monoclinic Rh2NiCu2Al5 [C2/m, #12], +0.8% [010] uniaxial strain / DFT (PBEsol) / density of states within about 0.2 eV of the Fermi energy: 0.313 states/eV per atom / total energy per atom referenced to zero strain: 0.584 meV per atom / longitudinal stress in uniaxial tension (+) or compression (−): 1.747 GPa
rhombohedral RhPt [R-3m, #166], +1.6% biaxial strain in (0001), no Poisson relaxation / DFT (PBE) / density of states within about 0.2 eV of the Fermi energy: 1.839 states/eV per atom / average Fermi velocity: 3.947 10⁵ m/s / total energy per atom referenced to zero strain: 13.43 meV per atom / direction-averaged in-plane stress σip (positive for tension): 8.487 GPa
rhombohedral BAlPSb [R3m, #160], at 4 gigapascals / DFT (PBE) / density of states within about 0.2 eV of the Fermi energy: 0.311 states/eV per atom
tetragonal Na2Al2SiSb [P4mm, #99] / revTPSS (remark: doubtful) / density of states within about 0.2 eV of the Fermi energy: 0.301 states/eV per atom
tetragonal ScBiO3 [I4/mcm, #140] / DFT (PBEsol) / density of states within about 0.2 eV of the Fermi energy: 0.543 states/eV per atom
FeCoO4, sheet / DFT-LDA / density of states within about 0.2 eV of the Fermi energy: 0.660 states/eV per atom / maximum spin magnetic moment on a single atom: 1.732 Bohr magnetons
Be4PdZn [F-43m] / DFT (PBE) / density of states within about 0.2 eV of the Fermi energy: 0.170 states/eV per atom
orthorhombic WRuIrCo [Pmmm, #47], uniaxially strained by +1.5% along [100], zero transverse strain / revPBE / density of states within about 0.2 eV of the Fermi energy: 0.531 states/eV per atom / average Fermi velocity: 4.651 10⁵ m/s
L10 FeNi [P4/mmm], -1% biaxial strain in the (001) plane / RPBE / density of states within about 0.2 eV of the Fermi energy: 0.583 states/eV per atom / average Fermi velocity: 4.959 10⁵ m/s / spin polarization near the Fermi level: -38.04 % / maximum spin magnetic moment on a single atom: 2.649 Bohr magnetons; vs lab value: unstrained Fe0.5Ni0.5 (alloy, Fm-3m): ordered moment 2.6 μB (for Fe, neutron diffraction and magnetometry)
1T-GeSe2 [P-3m1, #164], with the lattice vectors of SnSe2 / vdW-DF-C09 (remark: doubtful) / density of states within about 0.2 eV of the Fermi energy: 0.315 states/eV per atom
L12 PdCu3 [Pm-3m], started as P4/mmm (form 2) / DFT-LDA / density of states within about 0.2 eV of the Fermi energy: 0.343 states/eV per atom
rock-salt InN [Fm-3m], +0.75% uniaxial strain along [001] / DFT (PBEsol) / density of states within about 0.2 eV of the Fermi energy: 0.024 states/eV per atom / total energy per atom referenced to zero strain: 0.413 meV per atom / longitudinal stress in uniaxial tension (+) or compression (−): 1.514 GPa
Mn2FeSb [F-43m] / r2SCAN meta-GGA / density of states within about 0.2 eV of the Fermi energy: 0.929 states/eV per atom / average Fermi velocity: 2.973 10⁵ m/s / spin polarization near the Fermi level: -40.30 % / maximum spin magnetic moment on a single atom: 2.835 Bohr magnetons
rhombohedral Pb2OS [R-3m, #166] / DFT-LDA / density of states within about 0.2 eV of the Fermi energy: 0.024 states/eV per atom
tetragonal ordered Sn0.6Ge0.4 [P4/mbm, #127] / AM05 / density of states within about 0.2 eV of the Fermi energy: 0.470 states/eV per atom
tetragonal TiNiSi2 [P4/mmm, #123] / WC / density of states within about 0.2 eV of the Fermi energy: 0.467 states/eV per atom
monoclinic Mn5Pt2Pd3 [P2/m, #10], +1.2% isotropic strain within the (010) plane / DFT (PBE) / density of states within about 0.2 eV of the Fermi energy: 0.414 states/eV per atom / spin polarization near the Fermi level: -34.16 % / maximum spin magnetic moment on a single atom: 3.948 Bohr magnetons / total energy per atom referenced to zero strain: 2.931 meV per atom / direction-averaged in-plane stress σip (positive for tension): 2.714 GPa
Ti5Al2C3 [R-3m], -1% biaxial strain in the (0001) plane / DFT (PBE) / density of states within about 0.2 eV of the Fermi energy: 0.345 states/eV per atom / total energy per atom referenced to zero strain: 3.196 meV per atom / direction-averaged in-plane stress σip (positive for tension): -3.828 GPa
GeSc2Se2Te2, 2D slab, biaxially strained in plane by -1% / rev-vdW-DF2 / density of states within about 0.2 eV of the Fermi energy: 0.287 states/eV per atom / total energy per atom referenced to zero strain: 1.445 meV per atom / average in-plane stress (tensile positive): -1.244 N/m
cubic Co2MoAl [Fm-3m, #225] / DFT (PBEsol) / density of states within about 0.2 eV of the Fermi energy: 1.029 states/eV per atom / average Fermi velocity: 2.207 10⁵ m/s / spin polarization near the Fermi level: 1.81 % / maximum spin magnetic moment on a single atom: 1.055 Bohr magnetons / ħω_p (directional average): 4.231 eV / directionally averaged resistivity–mean free path product: 8.493 10⁻¹⁶ Ω m²
monoclinic Pt3IrSi4 [Pm, #6], -3% isotropic strain within the (001) plane / DFT (PBE) / density of states within about 0.2 eV of the Fermi energy: 0.244 states/eV per atom / total energy per atom referenced to zero strain: 28.15 meV per atom / direction-averaged in-plane stress σip (positive for tension): -10.32 GPa
HfZrW4 [F-43m], +1.5% biaxial strain in the (001) plane / DFT (PBE) / density of states within about 0.2 eV of the Fermi energy: 0.437 states/eV per atom / total energy per atom referenced to zero strain: 7.853 meV per atom / direction-averaged in-plane stress σip (positive for tension): 4.506 GPa
BiVSe4 [P-6m2] / PBE+D3(BJ) / density of states within about 0.2 eV of the Fermi energy: 0.539 states/eV per atom / spin polarization near the Fermi level: -10.79 % / maximum spin magnetic moment on a single atom: 1.018 Bohr magnetons
tetragonal NaSb [P4/mmm, #123] / revPBE (remark: doubtful) / density of states within about 0.2 eV of the Fermi energy: 0.388 states/eV per atom